1. HfO$_{2}$ (polar orthorhombic, No. 29) doped with La and P on 6.25% and 6.25% of the cation sites respectively, zero stress, single Hf$_{28}$La$_{2}$P$_{2}$O$_{64}$ SQS, single domain, axis 1 ∥ long axis, axis 3 ∥ P (fluorite reference): r²SCAN (remark: not checked against measurements) piezoelectric constant d33 -3.6 pm/V, piezoelectric constant d31 -5.9 pm/V, piezoelectric constant d32 -3.7 pm/V, piezoelectric constant d15 7.5 pm/V, piezoelectric constant d24 -3.9 pm/V, piezoelectric constant d33,f of a clamped film (along c) -6.48 pm/V
2. Pr-doped polar orthorhombic Hf$_{0.5}$Zr$_{0.5}$O$_{2}$ (Pca2₁) with Pr on 6.25% of cation sites and charge-compensating vacancies on 1.56% of O sites, zero stress, single Hf$_{15}$Zr$_{15}$Pr$_{2}$O$_{63}$ SQS, single domain, axis 1 ∥ long axis, axis 3 ∥ P (fluorite reference): GGA-PBEsol (remark: not checked against measurements) piezoelectric constant d33 -2.8 pm/V, piezoelectric constant d31 -2.1 pm/V, piezoelectric constant d32 -2.9 pm/V, piezoelectric constant d15 -3.3 pm/V, piezoelectric constant d24 8.5 pm/V, piezoelectric constant d33,f of a clamped film (along c) -4.40 pm/V
3. ZrO$_{2}$ (polar orthorhombic, No. 29) doped with Ga and V on 9.38% and 9.38% of the cation sites respectively, zero stress, single Zr$_{26}$Ga$_{3}$V$_{3}$O$_{64}$ SQS, single domain, axis 1 ∥ long axis, axis 3 ∥ P (fluorite reference): r²SCAN (remark: not checked against measurements; the polar phase is strongly distorted) piezoelectric constant d33 1.0 pm/V, piezoelectric constant d31 -24.6 pm/V, piezoelectric constant d32 0.5 pm/V, piezoelectric constant d15 -34.6 pm/V, piezoelectric constant d24 10.5 pm/V, piezoelectric constant d33,f of a clamped film (along c) -3.49 pm/V
4. Ag-doped polar orthorhombic HfO$_{2}$ (Pca2₁) with Ag on 6.25% of cation sites and charge-compensating vacancies on 4.69% of O sites, zero stress, single Hf$_{30}$Ag$_{2}$O$_{61}$ SQS, single domain, axis 1 ∥ long axis, axis 3 ∥ P (fluorite reference): r²SCAN+rVV10 (remark: not checked against measurements; uncertain, as one strain is very soft) piezoelectric constant d33 -1.8 pm/V, piezoelectric constant d31 5.8 pm/V, piezoelectric constant d32 -5.6 pm/V, piezoelectric constant d15 8.8 pm/V, piezoelectric constant d24 14.3 pm/V